1. Hf6MnSn2 in P-62m, hexagonal, neutral vacancy on the Hf sublattice (V_Hf) (13-fold site), 27-atom cell, from the pure elements: r2SCAN+rVV10+SOC (remark: doubtful: it includes the strain energy of another functional's geometry) formation energy 2.50 eV
2. ZnCr2SnO6 in R3, rhombohedral, O-site F (F_O) (site 2 of 2), 1 in 24: r2SCAN lattice constant a 5.165 Å, lattice constant c 13.80 Å, mean distance from the doped site to its 4 nearest neighbours 2.168 Å, change in volume per atom 1.398 %
3. Fe2Cu4AlIn7 in C2, monoclinic: PET-OMat-S (machine-learned potential) transverse speed of sound in a polycrystal 1.760 km/s, elastic Debye temperature 223.9 K
4. TiNi5 in Cmmm: SevenNet-l3i5 (machine-learned potential) (remark: without LO-TO splitting) highest zone-center phonon 272 cm⁻¹
5. La2Pd2Pb in P4/mbm, Al substituting for Pb, 1 in 6: r2SCAN substitution energy 0.53 eV
6. InGa3Al4SbAs7 in P1, triclinic: B1WC calculated band gap 1.22 eV
7. Ta3FeCo7Sn in R3m, rhombohedral: PET-OMat-S (machine-learned potential) bulk modulus 187 GPa
8. LiCa2TcH6 in Fm-3m, cubic, neutral O interstitial (O_i), 40-atom cell, from the pure elements: r2SCAN+rVV10 formation energy -3.46 eV
9. Fe2Ir in C2/m, monoclinic: PBEsol (remark: doubtful: it relaxed to a cell whose proportions differ from the given one's by over 8%) magnetic moment 1.52 μB per atom
10. Ag2TeI6 in P-31m, sheet, 4 layers: HISS+SOC ionization energy 6.53 eV
11. PtAuBi2 in R-3m, neutral Bi vacancy, 28-atom cell, from the pure elements: TPSS (remark: doubtful: it includes the strain energy of another functional's geometry) formation energy 0.79 eV
12. MgCdS2 in P-4m2, tetragonal: PBEsol+D3(BJ) volume 23.4 Å³ per atom
13. FePt3Cu2(010) slab in Cmmm, orthorhombic, 5.8 Å film: WC density of states within about 0.2 eV of the Fermi level 0.774 states/eV per atom, spin polarisation near the Fermi level -34.56 %, largest spin moment on one atom 3.173 μB
14. Al3P2As in P21: HSE06 calculated widest gap near the Fermi level 2.499 eV, calculated gap between filled and empty levels 2.499 eV
15. PbSi2C3 in P3m1, P substituting for Si (site 1 of 4), 1 in 12: r2SCAN reflectance at 589 nm 26.45 %, refractive index at 589 nm 3.092, extinction coefficient at 589 nm 0.267, refractive index at 193 nm 3.275, extinction coefficient at 193 nm 2.346
16. TeSe5(100) slab in C2, monoclinic, 5.3 Å film: LDA calculated band gap 0.41 eV